First-principles data

Zn₃BeS₄ in P4̄3m, cubic by DFT (PBEsol) → lowest Γ-point phonon frequency excluding acoustic modes (imaginary reported as negative) 92.35 cm^-1, average high-frequency dielectric constant 5.907, mean long-wavelength refractive index 2.430, birefringence (ne − no) 0.000
Al₂Ga₂N₃P in P3m1, trigonal, +1.6% biaxial strain in the (0001) plane by HSE06 hybrid DFT → lowest Γ-point phonon frequency excluding acoustic modes (imaginary reported as negative) 79.55 cm^-1
Tl₂MoNaF₆ in Fm3̄m, cubic, +1% biaxial strain in the (111) plane by DFT (PBEsol) → lowest Γ-point phonon frequency excluding acoustic modes (imaginary reported as negative) -42.86 cm^-1
InIrFeHf in F4̄3m, cubic by SOGGA → lowest Γ-point phonon frequency excluding acoustic modes (imaginary reported as negative) 163.7 cm^-1
scandium tantalate (ScTaO₄) in C2/c, monoclinic, -3.6% biaxial strain in the (001) plane by DFT (PBEsol) → lowest Γ-point phonon frequency excluding acoustic modes (imaginary reported as negative) 113.1 cm^-1
HgCs₂F₅ in P4/mmm, tetragonal by HSE12 → lowest Γ-point phonon frequency excluding acoustic modes (imaginary reported as negative) 32.97 cm^-1
AlRbPH in P6₃mc, hexagonal, +3% biaxial strain in the (0001) plane, other dimensions held by r2SCAN meta-GGA → lowest Γ-point phonon frequency excluding acoustic modes (imaginary reported as negative) 59.35 cm^-1
AgCsS in P6₃/mmc, hexagonal by PET-OMAD-S (machine-learned potential) → lowest Γ-point phonon frequency excluding acoustic modes (imaginary reported as negative) 48.38 cm^-1
MgZn3S3Se in Amm2 by DFT (PBEsol) → lowest Γ-point phonon frequency excluding acoustic modes (imaginary reported as negative) 63.93 cm^-1, average high-frequency dielectric constant 5.863, mean long-wavelength refractive index 2.421
AsOF in Pna2₁, orthorhombic by HSE06+D3(BJ) → lowest Γ-point phonon frequency excluding acoustic modes (imaginary reported as negative) 49.91 cm^-1
TaCu3 in Pm-3m, on the lattice of VCu3 by rVV10 → lowest Γ-point phonon frequency excluding acoustic modes (imaginary reported as negative) 123.3 cm^-1
RuLaBa₂O₆ in R3̄, rhombohedral by r2SCAN meta-GGA (remark: not the ground state; doubtful: two programs disagree under PBEsol) → lowest Γ-point phonon frequency excluding acoustic modes (imaginary reported as negative) 37.46 cm^-1